DFT results

PBEsol ΔSCF on r2SCAN+rVV10 geometries predicts that a surface Ir atom (bonded to H and 9 Ir, and to C of the adsorbate; 0.1 Å above the adsorbate-free surface's top heavy atom) beside reacted dicobalt hexacarbonyl tert-butylacetylene (split into C10H9Co2O4 (on Ir), 2 × CO (on Ir) and H (on Ir)) on clean Ir(111) surface (coverage = 0.63/nm2) (remark: its lab check passed, but had no case like this; other products may be lower) has a core-level Ir 4f7/2 binding energy (from the Fermi level, calibrated to one measured line) of 60.55 eV and a core-level Ir 4f7/2 binding-energy shift (relative to the substrate's own line) of -0.25 eV.